{"formula": "ordered Sn0.125Si0.375Ge0.5", "sg": "R3m", "case": "biaxially strained by -1.2% in the (10-10) plane", "xc": "SevenNet-0 (machine-learned potential)", "atomic volume [Å^3/atom]": 23.3}
{"formula": "SbB7P8", "sg": "P-6m2", "xc": "PBE+D3(BJ)", "ΔE_f [eV atom⁻¹]": 0.35}
{"formula": "NbSSe", "sg": "P3m1", "xc": "GFN1-xTB (tight binding)", "density of states within about 0.4 eV of the Fermi energy [states/eV per atom]": 1.043}
{"formula": "Ga2InYN4", "sg": "I-4", "xc": "PET-OMat-S+D3(BJ) (machine-learned potential)", "elastic stiffness coefficient c44 [GPa]": 74.73, "Voigt-Reuss-Hill Poisson ratio ν_VRH": 0.339, "longitudinal sound velocity v_l (polycrystalline) [km/s]": 5.917, "polycrystalline transverse sound velocity [km/s]": 2.917, "Debye temperature derived from elastic moduli [K]": 405.0}